Task: estimate the PBEsol on HSE06 geometries result for the Cr-Zn pair (Cr_i–Zn_Si) in diamond cubic elemental silicon (q = +1, S = 3/2, approximately C_3v symmetry) (remark: may be spin-contaminated).
Answer: net spin on all the Cr atoms 2.72 electrons, net spin on all the Si atoms 0.34 electrons and net spin on all the Zn atoms -0.06 electrons